Calculated properties

* AlSc (Pm3̄m), V_Sc–Cl complex, Cl surrounded by 1 Al and 4 Sc, one Al atom transferred from the Al to the Sc sublattice: PBEsol on rescaled r²SCAN geometries (remark: not checked against measurements) vacancy trapping energy of interstitial chlorine neglecting zero-point energy (positive when trapping is favorable) 1.08 eV, vacancy trap binding energy for the chlorine interstitial (attraction positive, r2SCAN ZPVE included) 1.09 eV
* m-zirconia, substitutional N impurity at the O site, 3-fold O site, q = -1, 1e20 cm⁻³ defects, no phonon-carrier scattering: HSE06 (partly with r²SCAN force constants) + T-matrix and Boltzmann transport (remark: the same calculation in r2SCAN missed its lab check on dopants that give free carriers; the defect's scattering is probably a little low; the host's anharmonic force constants fit less well than usual) avg. phonon-defect relaxation rate 1/τ_def (f = 1.5 THz) 0.17 ns⁻¹, avg. phonon-defect relaxation rate 1/τ_def (f = 2 THz) 0.53 ns⁻¹, avg. phonon-defect relaxation rate 1/τ_def (f = 3 THz) 4.1 ns⁻¹, avg. phonon-defect relaxation rate 1/τ_def (f = 4 THz) 21 ns⁻¹, avg. phonon-defect relaxation rate 1/τ_def (f = 6 THz) 17 ns⁻¹, avg. phonon-defect relaxation rate 1/τ_def (f = 8 THz) 20 ns⁻¹
* (2×1)-reconstructed Si(001) slab with the remaining surface sites capped by Cl atoms, reaction H2O(g) → OH* + H* (dissociative adsorption) at the two atoms of one dimer (bare Si and bare Si), cell area 2.36 nm²: RPBE//r²SCAN+rVV10 (remark: r2SCAN+rVV10 missed its lab check on barriers) energy barrier relative to the adsorbed reactants 0.44 eV, ΔETS (vs. separated reactants) -0.25 eV, reverse activation energy 2.04 eV
* gaseous GaMe(OiPr)⁺, singlet, cation of: isopropoxo(methyl)gallium: ωB97X-D3(BJ) Hirshfeld charge of the gallium atom 0.85 e, Hirshfeld partial charge on the methyl (Me) ligand 0.11 e, q_Hirshfeld(OiPr) 0.04 e
* CH₂CHC(CCH)CHC* → CHCHC(CCH)CHC* + H* on Ru(101̄5): optB88-vdW//rev-vdW-DF2 (remark: not checked against measurements) reaction energy for separately adsorbed reactants and products -0.03 eV
* the aqueous half-reaction [MoO2F4]²⁻ + e⁻ ⇌ [MoO2F4]³⁻: LC-ωPBE-D3(BJ)/SMD//B3LYP-D4 with no outer waters and a literature proton hydration energy (remark: the same calculation in ωB97M-V/SMD missed its lab check; the method's mean absolute error on like measurements is 0.44 V) standard reduction potential vs. SHE -1.09 V
* reaction Pt(CH3)(Cp)* → Pt(Cp)* + CH3* on Si-terminated PtSi(011) (axes b < a < c): optB88-vdW//rev-vdW-DF2 (remark: the same calculation in rev-vdW-DF2 missed its lab check; the surface itself rearranges; the saddle is mainly another motion than the bond's breaking) activation barrier relative to the adsorbed reactant 0.39 eV
* AlH₂I* on γ-TiAl(110) with Al termination: optB88-vdW//rev-vdW-DF2 (remark: the same calculation in rev-vdW-DF2 missed its lab check; a bond is so stretched that an adsorbate may be little more than its pieces) E_ads (negative if bound) -2.19 eV, formation energy referenced to solid Al and gas-phase HI and H₂ -2.44 eV
* reaction Si(SiH₃)₃(g) + e⁻ → Si(SiH₃)₂⁺(g) + SiH₃(g) + 2e⁻: CCSD(T)//ωB97X-D3(BJ) (remark: not checked against measurements) thermochemical threshold at 0 K 10.53 eV
* C14 Ru₂Sc: r2SCAN (remark: not checked against measurements) ballistic conductance per unit area across the (0001) plane 0.927 ×10¹⁵ S/m², ballistic conductance per unit area across the (101̄0) plane 0.581 ×10¹⁵ S/m², ballistic conductance per unit area across the (112̄0) plane 0.602 ×10¹⁵ S/m², ballistic conductance per unit area across the (101̄1) plane 0.709 ×10¹⁵ S/m², orientation-averaged ballistic conductance per unit area 0.742 ×10¹⁵ S/m²
* boron-doped 4H-SiC (P6_3mc) containing 1.3×10²¹ cm⁻³ of substitutional B_Si (2.78% of that sublattice), neutral impurity under periodic boundary conditions, hexagonal-layer site surrounded by 4 C, site-symmetry group 3m, cell held at the undoped r2SCAN lattice, without spin-orbit coupling: LAK on r²SCAN geometries (remark: the same calculation in HSE06 missed its lab check; another form is close in energy, and other methods may prefer it) optical effective mass of the undoped host at the same hole concentration in the rigid-band approximation 1.06 m_e, bare plasma energy for the same number of holes in the rigid bands of the undoped host 1.32 eV
* vanadium disilicide (P6₂22), substitutional Cu impurity at the vanadium site: RPBE (remark: not checked against measurements) E_f − E_f,min for Cu sites, V-rich limit bounded by zero native defect formation energy 2.64 eV, E_f − E_f,min for Cu sites, Si-rich limit bounded by zero native defect formation energy 0.00 eV, formation energy relative to the most stable Cu site, at the midpoint of the chemical potential range 0.21 eV